DFT results

1. Ir$_{3}$Pt$_{4}$Cu$_{2}$ (I4/mmm): r2SCAN+rVV10 density 19.62 g/cm³, cohesive energy 6.23 eV/atom, states at Fermi level 0.928 per eV per atom
2. Mg$_{3}$SnBr$_{6}$Cl$_{2}$ (P$\bar{3}$m1): r2SCAN+rVV10 density 3.76 g/cm³, energy above competing phases 59 meV/atom, cohesive energy 3.26 eV/atom
3. RuHg$_{3}$ (Pm$\bar{3}$m): r2SCAN meta-GGA density 15.66 g/cm³, energy above competing phases 408 meV/atom, cohesive energy 1.51 eV/atom, states at Fermi level 0.28 per eV per atom
4. (S$_{2}$Cl$_{2}$)(I$_{2}$) (C2/c): rev-vdW-DF2 density 2.94 g/cm³, energy above competing phases 74 meV/atom
5. Na4Mg3Te (P321): r2SCAN meta-GGA density 1.77 g/cm³, energy above competing phases 193 meV/atom, cohesive energy 1.69 eV/atom, states at Fermi level 0.26 per eV per atom
6. vanadium(V) oxide (Pnma): r2SCAN+rVV10 density 3.49 g/cm³, energy above competing phases 26 meV/atom, cohesive energy 5.93 eV/atom [measured: V2O5 (Pmmn): density 3.357 g/cm³; V2O5 (orthorhombic, Pmmn): cohesive energy 3802 kJ/mol (atomization energy at 0 K)]
7. Cs2SnSbAs (C2/m): r2SCAN meta-GGA density 4.37 g/cm³, energy above competing phases 1 meV/atom, cohesive energy 2.56 eV/atom
8. SrSeO3 (Pnma): r2SCAN+rVV10 density 4.76 g/cm³, energy above competing phases -134 meV/atom, cohesive energy 4.75 eV/atom
9. BaAl$_{2}$TeI$_{6}$ (Cc): r2SCAN+rVV10 density 4.24 g/cm³, energy above competing phases 37 meV/atom, cohesive energy 3.19 eV/atom
10. Sc2Zr3S7 (P-1): r2SCAN meta-GGA density 4.05 g/cm³, energy above competing phases 33 meV/atom, cohesive energy 5.79 eV/atom, states at Fermi level 0.41 per eV per atom
11. rock-salt ScSe (Fm-3m): r2SCAN meta-GGA density 5.06 g/cm³, energy above competing phases 33 meV/atom, cohesive energy 5.08 eV/atom, states at Fermi level 0.60 per eV per atom
12. chromium niobate (Cmmm): r2SCAN meta-GGA density 5.34 g/cm³, cohesive energy 6.23 eV/atom
13. K2GeTe3 (C2/m): r2SCAN+rVV10 density 3.85 g/cm³, energy above competing phases 40 meV/atom, cohesive energy 2.95 eV/atom
14. CaRuBeH$_{6}$ (P3m1): r2SCAN meta-GGA density 2.74 g/cm³, energy above competing phases 41 meV/atom, cohesive energy 3.30 eV/atom
15. trimagnesium phosphate (R3): r2SCAN meta-GGA density 2.55 g/cm³, cohesive energy 5.43 eV/atom [measured: Mg3(PO4)2 (farringtonite, P21/c): density 2.76 g/cm³ (calculated X-ray density)]
16. KMoO2N (Pbcm): r2SCAN+rVV10 density 3.61 g/cm³, energy above competing phases 98 meV/atom, cohesive energy 5.15 eV/atom
17. strontium metatantalate (P$\bar{3}$1m): r2SCAN meta-GGA density 6.98 g/cm³, energy above competing phases 36 meV/atom, cohesive energy 7.12 eV/atom
18. sodium orthoborate (P$\bar{6}$2m): r2SCAN meta-GGA density 2.73 g/cm³, cohesive energy 4.66 eV/atom
19. LuY3ZrIn3 (P-6c2): r2SCAN meta-GGA density 6.65 g/cm³, cohesive energy 4.18 eV/atom, states at Fermi level 0.691 per eV per atom
20. RbTaMoO$_{6}$ (Cc): r2SCAN meta-GGA density 5.33 g/cm³, energy above competing phases -10 meV/atom, cohesive energy 6.08 eV/atom
21. SbSeCl (P2$_{1}$/m): r2SCAN+D4 density 4.26 g/cm³
22. MgSiS$_{4}$ (C2/m): r2SCAN+rVV10 density 2.07 g/cm³, energy above competing phases 137 meV/atom, cohesive energy 3.99 eV/atom
23. Zn(NH2)F (P212121): r2SCAN+rVV10 density 3.58 g/cm³, cohesive energy 3.49 eV/atom
24. MgMn$_{2}$Sb$_{2}$ (P$\bar{3}$m1): r2SCAN+rVV10 density 5.28 g/cm³, energy above competing phases 53 meV/atom, cohesive energy 3.11 eV/atom
25. Li$_{2}$Au$_{3}$Sn (P$\bar{3}$m1): r2SCAN meta-GGA density 11.92 g/cm³, energy above competing phases 8 meV/atom, cohesive energy 3.20 eV/atom, states at Fermi level 0.25 per eV per atom
26. YCr2Ga (Fm-3m): r2SCAN+rVV10 density 6.05 g/cm³, energy above competing phases 204 meV/atom, cohesive energy 3.90 eV/atom
27. CaPb$_{2}$As$_{2}$ (R$\bar{3}$m): r2SCAN+rVV10 density 7.06 g/cm³, energy above competing phases -83 meV/atom, cohesive energy 3.56 eV/atom, states at Fermi level 0.02 per eV per atom
28. Ca$_{2}$CuFeO$_{6}$ (R$\bar{3}$): r2SCAN+U density 4.67 g/cm³, energy above competing phases 97 meV/atom
29. Y$_{2}$RuI$_{2}$ (P2$_{1}$/m), no spin: r2SCAN+rVV10 density 5.89 g/cm³, cohesive energy 4.58 eV/atom, states at Fermi level 0.092 per eV per atom
30. RbCu$_{2}$TaS$_{4}$ (Pma2): r2SCAN meta-GGA density 4.05 g/cm³, energy above competing phases 13 meV/atom, cohesive energy 4.55 eV/atom
31. ReAlSi (Ibam): r2SCAN+rVV10 density 9.97 g/cm³, energy above competing phases 28 meV/atom, cohesive energy 6.02 eV/atom
32. cotunnite-type lead(II) bromide: rev-vdW-DF2 density 6.64 g/cm³, energy above competing phases -343 meV/atom [measured: density 6.68 g/cm³]